Calculated properties

LDA gives Co3 Rh1 in Imm2 a net moment of 1.27 μB per atom.
PBEsol gives Fe2Ir4Au3 in C2/m a mean distance from the Au site to its 12 nearest neighbours of 2.748 Å.
LDA gives Ga2SnI6 in R3 (remark: doubtful: it includes the strain energy of another functional's geometry) an energy of formation of -0.78 eV per atom.
HISS gives In1 Mn2 O6 Ta1 in R3 a theoretical smallest direct gap of 4.942 eV.
r2SCAN gives F6 In1 V1 Zn1 in P312 (in the ferromagnetic phase) a net moment of 0.22 μB per atom.
PBEsol predicts that beta-magnesium molybdate (under uniaxial strain of +4.5% in the [100] direction) has an energy relative to the unstrained cell of 8.127 meV/atom and a uniaxial stress, positive in tension of 4.520 GPa.
AM05 predicts that Al1 Hf3 in Pm-3n (remark: without LO-TO splitting) has a top optical phonon of 254 cm⁻¹.
PBEsol predicts that Al3 As4 In2 P1 in Imm2 (under biaxial strain of +3% in the (001) plane, other dimensions fixed) (remark: doubtful) has a mean electronic relative permittivity of 12.15 and a long-wavelength refractive index (mean over directions) of 3.485.
PBEsol predicts that Ir1 Ni5 in P-62m has a lattice constant a of 4.333 Å, a lattice constant c of 4.104 Å, a density of 12.09 g/cm³, a mean distance to the nearest neighbour of 2.496 Å, a shortest distance from Ni to its first shell of neighbours of 2.491 Å and a longest distance from Ni to its first shell of neighbours of 2.523 Å.
LDA predicts that bismuthinite (bismuth(III) sulfide) (biaxial ε_∥ = -1.5%, (100) plane) has a hole mass (harmonic mean over directions) of 0.801 m_e.
PBEsol gives Ga4Al3N4As3 in R3m an energy of formation of -0.29 eV per atom.
OFR2 gives Au2 Na2 S5 Se1 in C2 a volume of 23.1 Å³ per atom.